{"compound": "β-gallium oxide", "space_group": "C2/m", "system": "rhenium substitutional on gallium, charge +2, spin 1, on the Ga site with 6 O at a mean 2.00 Å, about C1 symmetry, nucleus: Ga with 6 O at 1.90 to 2.19 Å, 3.18 Å from the atom with the most spin", "method": "r2SCAN on HSE06 geometries", "⁶⁹Ga quadrupole coupling constant [MHz]": 13.0, "∫(ρ↑ − ρ↓) dV over the atom's Voronoi cell [electrons]": 0.009}
{"compound": "wurtzite GaN", "space_group": "P63mc", "system": "Mo on Ga's site, charge +1, spin 1, about C3v symmetry, nucleus: Ga with 4 N at 1.93 to 1.99 Å, 3.17 Å from the atom with the most spin, mean of 3 alike", "method": "PBEsol on HSE06 geometries", "⁶⁹Ga quadrupole coupling constant [MHz]": 16.0, "∫(ρ↑ − ρ↓) dV over the atom's Voronoi cell [electrons]": 0.014}